According to r²SCAN, a Nb_Al center in RuAl (ruthenium aluminide) in Pm-3m has a Bader charge of Nb of 1.37 e, a magnetic moment of Nb of 0 μB, a relaxation volume of 5.4 Å³, a shortest Nb-Ru distance of 2.62 Å and a shortest Nb-Al distance of 3.00 Å.